Computed values

| Crystal | Space group | System | Functional | Remark | Result |
|---|---|---|---|---|---|
| La<sub>2</sub>NTe | Cccm | neutral nitrogen vacancy (V<sub>N</sub>), 32-atom cell | PBEsol | - | D(E) averaged from about 0.4 eV below to about 0.4 eV above E<sub>F</sub> 0.645 states/eV per atom |
| Zr<sub>6</sub>FeZn | C2/m | - | PBEsol | - | D(E) averaged from about 0.4 eV below to about 0.4 eV above E<sub>F</sub> 0.949 states/eV per atom; spin polarization near the Fermi level 1.31 %; maximum atom-resolved spin moment 0.748 μB |
| AuSe6Br2 | P-1 | neutral Se-on-Br antisite, 27-atom cell | r2SCAN | doubtful: the average over energy may be far from the value at the Fermi level itself, and can even change the other way | D(E) averaged from about 0.4 eV below to about 0.4 eV above E<sub>F</sub> 0.298 states/eV per atom |
| Au<sub>5</sub>AgSb | P4/mmm | neutral antimony vacancy (V<sub>Sb</sub>), 28-atom cell | HSE06 | - | D(E) averaged from about 0.4 eV below to about 0.4 eV above E<sub>F</sub> 0.311 states/eV per atom |